hexagonal LiPd(101̄1) grown on hexagonal AlN(112̄0) | r2SCAN+rVV10 (remark: this method failed a lab check: work of separation) | interface separation energy 1.77 J m-2
cubic TaC(100) grown on cubic BaSnO₃(100) | r2SCAN+rVV10 (remark: this method failed a lab check: work of separation) | interface separation energy 2.15 J m-2